First-principles data

Calculations on Na2 Ni1 O4 Zn1 (space group C2/c) with r²SCAN yield a V/N of 10 A^3/atom.

With r²SCAN, we obtain for Zr3V3N (space group Fd-3m) a V/N of 16 A^3/atom.